Simulation summary

| Compound | Space group | Case | Theory | Remark | Result |
|---|---|---|---|---|---|
| Ag-Zn-Ga compound Ag2Zn3Ga2 | #12 | (100) facet, 17.3 Å thick film | LDA | - | density of states within about 0.2 eV of the Fermi level 0.318 states/eV per atom |
| ordered Ta0.5Nb0.5W3 | #44 | (010) facet, 11.2 Å thick film | r2SCAN+SOC | - | density of states within about 0.2 eV of the Fermi level 0.570 states/eV per atom |
| Pd-Ni-Au compound Pd2NiAu | #166 | (11-20) facet, 6.9 Å thick film | HSE06 | doubtful: the cells may be in different spin or electronic states, so their differences needn't come from the stated change | density of states within about 0.2 eV of the Fermi level 0.225 states/eV per atom; spin polarisation near the Fermi level 4.69 %; largest spin moment on one atom 1.459 μB |
| CaZn2Si2 | I4/mmm | (100) surface, 6.3 Å film | PBEsol | - | density of states within about 0.2 eV of the Fermi level 0.460 states/eV per atom |
| Au-Ag-Ga compound Au8Ag3Ga2 | #65 | (110) facet, 20.9 Å thick film | r²SCAN | - | density of states within about 0.2 eV of the Fermi level 0.255 states/eV per atom |
| Ba-Mg-Au compound BaMgAu | - | (101)-oriented film, ca. 12 Å thick, in the ordered crystal's own setting | BEEF-vdW | - | density of states within about 0.2 eV of the Fermi level 0.764 states/eV per atom |
| Fe-Pt compound FePt2 | #139 | (001) facet, 11.3 Å thick film | HSE06 | - | density of states within about 0.2 eV of the Fermi level 0.411 states/eV per atom; spin polarisation near the Fermi level -30.31 %; largest spin moment on one atom 3.531 μB |
| Ca-Pt-Cu-Ga compound CaPtCuGa2 | #129 | - | SG4 | - | density of states within about 0.2 eV of the Fermi level 0.408 states/eV per atom |
| Nb-W-Mo compound NbWMo | #107 | (100) facet, 11.1 Å thick film | r2SCAN+SOC | - | density of states within about 0.2 eV of the Fermi level 0.814 states/eV per atom |
| Co-Au-Ag-Sn compound CoAuAgSn2 | #156 | (11-20) facet, 6.5 Å thick film | PBEsol | doubtful | density of states within about 0.2 eV of the Fermi level 0.557 states/eV per atom; spin polarisation near the Fermi level -4.02 %; largest spin moment on one atom 0.515 μB |
| Pt | - | (111)-oriented film, slab thickness of about 9 Å | LDA | - | density of states within about 0.2 eV of the Fermi level 1.899 states/eV per atom |
| paramontroseite VO2 | - | (100) facet, 18.5 Å thick film | PBEsol | - | density of states within about 0.2 eV of the Fermi level 0.408 states/eV per atom; spin polarisation near the Fermi level 96.37 %; largest spin moment on one atom 0.918 μB |
| Mg-Y-Tl compound MgYTl | #189 | - | vdW-DF-C09 | - | density of states within about 0.2 eV of the Fermi level 0.224 states/eV per atom |
| Au-Cu-In compound AuCuIn | - | (001)-oriented film, film thickness ~14 Å, plane indexed on the ordered lattice, Pd replacing the outermost In atoms | HISS | doubtful | density of states within about 0.2 eV of the Fermi level 0.285 states/eV per atom |
| nickel carbide (Ni3C) | #182 | (11-20) facet, 6.8 Å thick film | r2SCAN+rVV10 | - | density of states within about 0.2 eV of the Fermi level 0.715 states/eV per atom |
| WV2O6 | P42/mnm | (100) surface, 9.3 Å film | r²SCAN | doubtful: the run may have ended in a false, metastable or unconverged electronic or spin state | density of states within about 0.2 eV of the Fermi level 0.210 states/eV per atom; spin polarisation near the Fermi level 94.36 %; largest spin moment on one atom 1.637 μB |
| ordered Hf0.25Zr0.5Ti0.25N | #12 | (010) facet, 4.7 Å thick film | r²SCAN | - | density of states within about 0.2 eV of the Fermi level 0.596 states/eV per atom |
| thallium iron bromide (TlFeBr3) | #62 | (001) facet, 15.1 Å thick film | PBEsol | - | density of states within about 0.2 eV of the Fermi level 0.773 states/eV per atom; spin polarisation near the Fermi level -100 %; largest spin moment on one atom 3.475 μB |
| Pd-Ni-Au-In compound PdNiAuIn2 | #156 | (11-20) facet, 4.3 Å thick film | HISS | doubtful | density of states within about 0.2 eV of the Fermi level 0.399 states/eV per atom |
| Mg-Y-Sc compound MgY2Sc | - | (110)-oriented film, slab thickness of about 7 Å | HSE06 | - | density of states within about 0.2 eV of the Fermi level 0.975 states/eV per atom |
| Hf3Zr2C2N3 | #107 | (110) facet, 9.1 Å thick film | HSE06 | - | density of states within about 0.2 eV of the Fermi level 0.159 states/eV per atom |
| Sr-Au-Zn compound SrAu5Zn | - | (100)-oriented film, slab thickness of about 11 Å | HSE06 | doubtful | density of states within about 0.2 eV of the Fermi level 0.267 states/eV per atom |
| Sr-Rh-Ag compound Sr4RhAg2 | - | (110)-oriented film, film thickness ~13 Å, plane indexed on the ordered lattice, Ba replacing the outermost Sr atoms | PBEsol | - | density of states within about 0.2 eV of the Fermi level 0.686 states/eV per atom |
| CaIrO3 | Cmcm | (110) surface, 6.0 Å film | GAM | - | density of states within about 0.2 eV of the Fermi level 0.426 states/eV per atom; spin polarisation near the Fermi level 18.37 % |